Task: estimate the PBEsol result for Sn substituting for Ga in orthorhombic CsGaH₄ [Pnma] (12.5% Sn).
Answer: total spin magnetic moment of the cell 1 μB and maximum local spin moment 0.161 μB

Q: What does r2SCAN+rVV10 give for the (100) surface of Zr2Ni2In [Cmmm] (7.8 Å film)?
A: The vacuum work function is 4.01 eV.